Crystal; Symmetry; Theory; Binding energy of a hydrogen-like acceptor [meV]; Orbital radius of a hydrogen-like acceptor [Å]; Binding energy of a hydrogen-like donor [meV]; Orbital radius of a hydrogen-like donor [Å]; Static permittivity that screens a point charge
BaCuScSe3; Cmcm; r2SCAN+rVV10; 33.4; 12.0; 41.2; 9.9; 17.7
BaAs2P; C2/m; r2SCAN+rVV10; 43.5; 11.1; 40.7; 11.8; 14.6
Ag2BeSiS4; I-4; DFT-r2SCAN; 225.4; 3.9; 54.8; 15.6; 8.4
AgCu2PS4; Pmn21; DFT-r2SCAN; 126.8; 5.9; 39.7; 18.9; 9.6